First-principles data

Compound, Symmetry, System, Method, Result
NpLi2Se3, "Cmmm, no. 65", -, r2SCAN, E_f -1.5 eV atom⁻¹
CrNiKF6, "F-43m, no. 216", start: r²SCAN, G0W0@r2SCAN, G0W0 quasiparticle band gap (r2SCAN starting point) 5.82 eV; spin-conserving E_g^dir (G0W0/r²SCAN) 5.83 eV; splitting between majority- and minority-spin conduction band minima in r²SCAN-based G0W0 0.75 eV; energy separation between the spin-up and spin-down valence band maxima in single-shot GW starting from r2SCAN 0.24 eV
BaRa2Cl6, "P-3m1, no. 164", -, r2SCAN0, E_f -3.0 eV atom⁻¹
Pt3Y2Si, "P-1, no. 2", compare: mixture, RPBE, volume V from the Hammer–Hansen–Nørskov functional (RPBE) 19.94 Å^3/atom; formation energy computed using the RPBE functional -1.172 eV atom⁻¹